DFT results

Within PET-MAD-S 1.6 (machine-learned potential), the (11-20) surface of rhombohedral Al4C3 in R-3m (8.4 Å film) is found to have a surface formation energy of 2.0 J m-2.